Within optPBE-vdW, actinium ruthenium cobalt oxide (AcRuCoO6) (P-31c) is found to have a density of states within about 0.4 eV of the Fermi level of 0.501 states/eV per atom, a spin polarisation near the Fermi level of 33.76 % and a largest spin moment on one atom of 1.318 μB.
HgZn2Cd2STe4 (P1) (P1 order with 50% unlike pairs) was studied in PET-OMat-S (machine-learned potential), where its energy relative to the C2 order equals 10.18 meV/atom.
HfTiGe2O8 (I-4) (+1.6% biaxial strain in the (001) plane, other dimensions held) was studied in WC, where its energy relative to the unstrained cell equals 9.262 meV/atom and its mean in-plane stress, positive in tension equals 9.209 GPa.
Within GGA-PBEsol, U2CoPtSn (Pmc21) is found to have a density of states within about 0.2 eV of the Fermi level of 1.976 states/eV per atom, a spin polarisation near the Fermi level of 65.45 % and a largest spin moment on one atom of 1.490 μB.
Within LDA, zinc cobalt selenide (ZnCoSe2) (P-4m2) is found to have a magnetic moment of 0.00 μB per atom.
Within r²SCAN, PtCo2Ni2Al5 intermetallic (R3m) (remark: doubtful) is found to have a magnetic moment of 0.30 μB per atom.
Within PET-OMAD-S (machine-learned potential), TaZn7 (Fm-3m) is found to have a shear modulus (Hill average) of 39.99 GPa, a Young's modulus (Hill average) of 107.1 GPa, an elastic constant C11 of 141.0 GPa, an elastic constant C12 of 95.55 GPa, an elastic constant C44 of 58.36 GPa and a Poisson's ratio (Hill average) of 0.339.
Within r²SCAN, Zn6Hg2S6TeSe (Imm2) (-0.8% biaxial strain in the (001) plane) is found to have an electron effective mass of 0.13 electron masses.
Within SevenNet-l3i5 (machine-learned potential), CrSbF6 (R-3) (remark: without LO-TO splitting) is found to have a highest zone-center phonon of 520 cm⁻¹.
In5AlP3Sb3 (P3m1) was studied in optPBE-vdW, where its formation energy equals -0.15 eV per atom.
Within GGA-PBEsol, copper cobalt fluoride (CuCoF4) (Immm) is found to have a density of states within about 0.4 eV of the Fermi level of 0.819 states/eV per atom, a spin polarisation near the Fermi level of -32.06 % and a largest spin moment on one atom of 2.805 μB.
Within r²SCAN, Pt2Ni3 intermetallic (Immm) (remark: doubtful: it includes the strain energy of another functional's geometry) is found to have a formation energy of -0.11 eV per atom.
Within r2SCAN0, ordered Mg0.5Cd0.5S (P4/mmm) (at 3 GPa) is found to have a calculated band gap of 2.26 eV.
Within r²SCAN, lanthanum iron selenide (LaFeSe3) (Pnma) (spins ferromagnetic) is found to have a density of states within about 0.4 eV of the Fermi level of 0.416 states/eV per atom, a spin polarisation near the Fermi level of -38.63 % and a largest spin moment on one atom of 3.379 μB.
Within AM05, hafnium nickel silicide (Hf2NiSi2) (C2/m) (+2.4% biaxial strain in the (001) plane, other dimensions held) is found to have a density of states within about 0.2 eV of the Fermi level of 0.535 states/eV per atom.
strontium lithium palladium antimonide (Sr2LiPd4Sb3) (P-4m2) was studied in MVS (remark: doubtful), where its density of states within about 0.2 eV of the Fermi level equals 0.380 states/eV per atom.